Calculated properties

1. Cu2MgO3(100) (No. 59), 4.0 Å thin film: LDA (remark: doubtful: it includes the strain energy of another functional's geometry) surface energy 1.47 J/m2